Calculated properties

## Zr2MoGe2 (P4/mbm)
PET-OMAD-S (machine-learned potential) results
remark: without LO-TO splitting
highest phonon wavenumber at q = 0 (without LO–TO splitting): 294 cm^-1

## TiMnRhGe (F-43m)
BEEF-vdW results
Poisson's ratio (Voigt–Reuss–Hill average): 0.283
polycrystalline longitudinal sound velocity: 6.235 km/s
transverse acoustic velocity vT in polycrystalline form: 3.428 km/s
elastic-constant Debye temperature TD: 478.1 K